crystal & space group & method & result \\
\hline
Ca5Au2Ge2 & Cmce, no. 64 & DFT (r2SCAN) & average volume per atom 26 Å³/atom \\
C11H10AgN3O3 & P2/c, no. 13 & r²SCAN+rVV10 & m_h* along [10−1] 7.7 m_e; effective hole mass parallel to b 9.1 m_e; hole mass 22° off the bc-plane normal 40 m_e \\
Tl3Ho3PaS8 & R-3m, no. 166 & r²SCAN+rVV10 & minimum holmium–sulfur bond distance d_min 2.73 angstrom; minimum protactinium–sulfur bond distance d_min 2.73 angstrom; minimum thallium–sulfur bond distance d_min 3.22 angstrom \\
HfRhGa2 & Cmcm & DFT (r2SCAN) & average Hf Bader charge 1.64 e; average Rh Bader charge -1.36 e; average Ga Bader charge -0.14 e \\
Sr2RhAg & Amm2, no. 38 & DFT (r2SCAN) & dip position in the reflection spectrum 430 nm; reflectivity at the dip 46 % \\
Ta4CoP & I422, no. 97 & DFT (r2SCAN) & mean Ta Bader volume 15.5 Å^3; mean Co Bader volume 13.7 Å^3; mean P Bader volume 16.4 Å^3 \\
Ti2SnP & R3m & DFT (r2SCAN) & avg. Im ε_inter for λ from 800 to 2500 nm 27 \\
Sc3PdGa5 & P-62m & DFT (r2SCAN) & reflectance at 450 nm 54 %; reflectance at 550 nm 55 %; reflectance at 633 nm 56 %; reflectance at 650 nm 56 % \\
Pd4AgSb & C2/m, no. 12 & DFT (r2SCAN) & Sb 5p PDOS per atom integrated over occupied states 3.2; barycentre of the filled part of the Sb 5p band referenced to the Fermi energy -4.71 eV \\
Th5Ge4As & I4/m, no. 87 & DFT (r2SCAN) & Th 6d PDOS at E_F (states/eV/Th atom) 0.29; Th 5f PDOS at E_F (states/eV/Th atom) 0.17; Ge 4s PDOS at E_F (states/eV/Ge atom) 0.004; Ge 4p PDOS at E_F (states/eV/Ge atom) 0.18; As 4s PDOS at E_F (states/eV/As atom) 0.003; As 4p PDOS at E_F (states/eV/As atom) 0.078 \\
NpIBr6 & C2/m, no. 12 & r²SCAN+rVV10 shifted to the HSE06 gap & static refractive index n(0) 2.19; high-frequency dielectric constant 4.78; RI at 589 nm 2.49; optical birefringence (λ → ∞) 0.612; refractive-index anisotropy at 589 nm 0.914; photon energy at which the direct absorption coefficient reaches 1 μm⁻¹ 1.69 eV \\
Cr3Ti3Nb2O16 & P1, no. 1 & hybrid DFT (HSE06) & theoretical energy gap 1.9 eV \\
C15 CePt2 & - & DFT (r2SCAN) & reflectance at 450 nm 58 %; reflectance at 550 nm 53 %; reflectance at 633 nm 59 %; reflectance at 650 nm 60 % \\
Hf10Sn7 & P-31m, no. 162 & DFT (r2SCAN) & Hf 5d PDOS at E_F (states/eV/Hf atom) 0.74; Sn 5s PDOS at E_F (states/eV/Sn atom) 0.006; Sn 5p PDOS at E_F (states/eV/Sn atom) 0.10 \\
KTl2Np3O12 & R-3m & DFT (r2SCAN) & theoretical smallest direct gap including spin–orbit coupling (SOC) 0.55 eV \\
Tl2Pu2Cl7 & Cmmm & r²SCAN+rVV10 & net spin moment 1.0 μB/atom \\